First-principles data

Calculations on monoclinic CsAgLi2Sn2S4 (space group Cm, #8) with GGA-PBEsol yield a formation energy of -0.70 eV per atom.
With HSE, we obtain for orthorhombic NbMoAs2 (space group Imm2, #44) a formation energy of -0.57 eV per atom.
Calculations on cubic La3InS (space group Pm-3m, #221) with DFT-LDA yield a formation energy of -0.97 eV per atom.
Calculations on CoPdSi (space group F-43m) with RPA@r2SCAN yield a formation energy of -0.27 eV per atom.
Calculations on hexagonal Pt2Ge (space group P63/mmc, #194) with SevenNet-l3i5 (machine-learned potential) (remark: doubtful: it relaxed to a cell whose proportions differ from the given one's by over 8%) yield a formation energy of -0.31 eV per atom.
With r²SCAN, we obtain for Na2HgSnSe3S (space group P1) a formation energy of -0.77 eV per atom.
Calculations on marcasite-type RuN2 with HSE yield a formation energy of 0.35 eV per atom.
Calculations on rhombohedral CdLaAg2 (space group R-3m, #166) with r²SCAN yield a formation energy of -0.28 eV per atom.
With rSCAN, we obtain for orthorhombic LaZn2AlGe (space group Imm2, #44) (remark: doubtful: it includes the strain energy of another functional's geometry) a formation energy of -0.52 eV per atom.
Calculations on monoclinic CdPb2SnTe4 (space group P2/m, #10) with HSE (remark: doubtful: it includes the strain energy of another functional's geometry) yield a formation energy of -0.39 eV per atom.
With vdW-DF-C09, we obtain for monoclinic Li2YBiTe4 (space group P2/m, #10) a formation energy of -0.95 eV per atom.
With r²SCAN, we obtain for tetragonal Fe4Al3Ge (space group P4/mmm, #123) a formation energy of -0.03 eV per atom.
Calculations on orthorhombic Cd3Zn2Al (space group Cmmm, #65) with r2SCAN+D3(BJ)-ATM+SOC yield a formation energy of 0.15 eV per atom.
With DFT-LDA, we obtain for trigonal In2Al4P3As3 (space group P3m1, #156) a formation energy of -0.40 eV per atom.
Calculations on ZrPt2Se3Te3 (space group P3m1) with rev-vdW-DF2 yield a formation energy of -0.58 eV per atom.
Calculations on YRhSi (space group P4/nmm) with optPBE-vdW yield a formation energy of -0.97 eV per atom.
Calculations on CuC2N2Te2 (space group P-1) with r2SCAN+D3(BJ) yield a formation energy of 0.45 eV per atom.
Calculations on KCdCl2Br (space group P4/mmm) with HSE yield a formation energy of -1.49 eV per atom.
Calculations on trigonal InGa4AlSb6 (space group P3m1, #156) with HSE yield a formation energy of -0.24 eV per atom.
Calculations on cubic Sr3MgGe2 (space group Pn-3m, #224) with PET-OMAD-S (machine-learned potential) yield a formation energy of -0.39 eV per atom.
With vdW-DF2, we obtain for tetragonal ordered In0.5Ga0.5Ni (space group P4/mmm, #123) a formation energy of -0.05 eV per atom.
Calculations on PtTeClF (space group P-1) with GAM (remark: doubtful: it includes the strain energy of another functional's geometry) yield a formation energy of -0.89 eV per atom.
With optB88-vdW, we obtain for cubic La2NiZn (space group Fm-3m, #225) a formation energy of -0.19 eV per atom.
Calculations on Zr3Ru2NbN6 (space group P3m1) with HSE (remark: doubtful: it includes the strain energy of another functional's geometry) yield a formation energy of -1.04 eV per atom.